HSE06 predicts that a Cr-on-Ga substitution (Cr_Ga) in GaN (gallium(III) nitride) (charge 0, spin 3/2, about C1 symmetry, nucleus: Ga with 4 N at 1.94 to 1.96 Å, 3.16 Å from the atom with the most spin) (remark: the isotropic part lacks core polarization) has an isotropic ⁶⁹Ga hyperfine coupling a of 17.5 MHz and an axial ⁶⁹Ga hyperfine coupling b (A∥ = a + 2b) of 1.06 MHz.